Computed values

Si(100)-(2×1), with one H on each dimer atom, reaction Si-H* + HfCl4 → Si-Cl* + HfHCl3, 1.18 nm² cell
functional: r2SCAN+rVV10
Si-Cl distance at the transition state (a bond that the reaction forms): 2.27 Å
Hf-H distance at the transition state (a bond that the reaction forms): 1.89 Å
Si-H distance at the transition state (a bond that the reaction breaks): 1.91 Å
Hf-Cl distance at the transition state (a bond that the reaction breaks): 2.59 Å
lower bound on the transition state's imaginary frequency: 34 cm-1
zero-point correction to the transition-state energy (relative to the separated reactants): -0.01 eV

amorphous SiO2 surface with an OH density of 4.1 nm⁻², etch step (*O)3SiF + HCl(g) → (*O)2SiClF + *OH (HCl breaking the Si-O back bond), at a site where one Si atom starts bonded to F at 1.58, O at 1.60, O at 1.61, O at 1.63 Å, 1.45 nm² cell
functional: r2SCAN+rVV10
remark: one patch of a glass that a learned potential made; one site of one small amorphous model; the reference surface relaxed to a lower form; the surface is metastable, as it has a lower form
Si-Cl distance at the transition state (a bond that the reaction forms): 2.50 Å
O-H distance at the transition state (a bond that the reaction forms): 1.05 Å
Cl-H distance at the transition state (a bond that the reaction breaks): 1.80 Å
Si-O distance at the transition state (a bond that the reaction breaks): 1.80 Å
lower bound on the transition state's imaginary frequency: 144 cm-1